Simulation summary

TiSi3C4 [Cm] by MACE-MPA-0 (machine-learned potential) -> isotropic shear modulus μ (Hill approximation) 87.98 GPa, Hill-averaged Young's modulus 227.7 GPa, Poisson's ratio ν_H in the Hill approximation 0.294, speed of sound (longitudinal, polycrystalline) 9.538 km s⁻¹, polycrystalline shear wave velocity 5.151 km s⁻¹, Debye temperature from elastic constants 763.3 K
AlPbSc3 [Pm-3m] by PET-OMAD-S (machine-learned potential) -> isotropic shear modulus μ (Hill approximation) 31.26 GPa, Hill-averaged Young's modulus 77.81 GPa, elastic stiffness constant C11 149.3 GPa, elastic stiffness constant C12 1.44 GPa, elastic stiffness constant C44 16.03 GPa, Poisson's ratio ν_H in the Hill approximation 0.244
Sc3In3GaN7 [R3m] by PET-OMAD-S (machine-learned potential) -> isotropic shear modulus μ (Hill approximation) 103.7 GPa, Hill-averaged Young's modulus 263.2 GPa, elastic stiffness constant C11 349.7 GPa, elastic stiffness constant C12 135.6 GPa, elastic stiffness constant C13 97.31 GPa, elastic stiffness constant C33 353.4 GPa
O6Sn2Zr [P-31m] by PBEsol -> isotropic shear modulus μ (Hill approximation) 94.91 GPa, Hill-averaged Young's modulus 244.6 GPa, elastic stiffness constant C11 337.1 GPa, elastic stiffness constant C12 155.9 GPa, elastic stiffness constant C13 142.2 GPa
PtCd5 [P-6m2] by PET-OMat-S (machine-learned potential) -> isotropic shear modulus μ (Hill approximation) 11.24 GPa, Hill-averaged Young's modulus 31.44 GPa, elastic stiffness constant C11 70.23 GPa, elastic stiffness constant C12 47.81 GPa, elastic stiffness constant C13 41.62 GPa, elastic stiffness constant C33 66.25 GPa
LuN2OTa [Fmm2] by MACE-MPA-0 (machine-learned potential) -> isotropic shear modulus μ (Hill approximation) 52.94 GPa, Hill-averaged Young's modulus 140.5 GPa, Poisson's ratio ν_H in the Hill approximation 0.327, speed of sound (longitudinal, polycrystalline) 4.525 km s⁻¹, polycrystalline shear wave velocity 2.295 km s⁻¹, Debye temperature from elastic constants 323.9 K
Al2As3Ga2Sb [Cmm2] by GFN1-xTB (tight binding) -> isotropic shear modulus μ (Hill approximation) 23.94 GPa, Hill-averaged Young's modulus 63.41 GPa, Poisson's ratio ν_H in the Hill approximation 0.324, theoretical Vickers hardness (H_v, empirical model) 3.615 GPa, speed of sound (longitudinal, polycrystalline) 4.432 km s⁻¹, polycrystalline shear wave velocity 2.260 km s⁻¹
lonsdaleite Ge by PBEsol -> isotropic shear modulus μ (Hill approximation) 47.08 GPa, Hill-averaged Young's modulus 114.8 GPa, elastic stiffness constant C11 136.6 GPa, elastic stiffness constant C12 39.60 GPa, elastic stiffness constant C13 24.87 GPa, elastic stiffness constant C33 159.2 GPa; vs experiment: Ge (Fd-3m): shear modulus = 54.5 GPa (isotropic aggregate from single-crystal data), Young's modulus = 133 GPa (polycrystal, 298 K)